* a-InGaZnO$_4$ (cooling rate 3 K/ps), O atom (bonded to 2 In, 1 Ga and 1 Zn; 3.23 Å from the defect) at an O vacancy (charge +2; the missing O was bonded to 3 In; nearest metals In at 2.3 Å, In at 2.6 Å, In at 2.7 Å, Ga at 2.8 Å and Ga at 3.1 Å): HSE06 on r2SCAN geometries (remark: such values missed their lab check; a learned potential made the glass) quadrupole coupling C_Q of ¹⁷O 2.89 MHz